First-principles data

| compound | space group | theory | a-axis lattice constant [Å] | cell parameter along the c axis [Å] | ρ_calc [g/cc] | average nearest-neighbor distance [Å] | shortest bond length from Cl to its first coordination sphere [Å] | longest Cl–X distance (X = first-shell neighbor) [Å] |
|---|---|---|---|---|---|---|---|---|
| TlCu2InCl6 | R-3 | HSE | 6.738 | 21.77 | 3.835 | 2.387 | 2.259 | 2.259 |